Simulation summary

[r2SCAN+rVV10] individual Ta atom on the (110) surface of Nb: distance to the closest Nb atom at the transition state for the easiest surface hop = 2.48 Å, saddle-point height over the outermost atom of the clean surface, lowest-energy hopping path = 1.85 Å, q_Bader at the saddle point of the easiest hop = -0.18 e, adatom spin moment magnitude (Hirshfeld) at the lowest-barrier hopping saddle point = 0.88 μ_B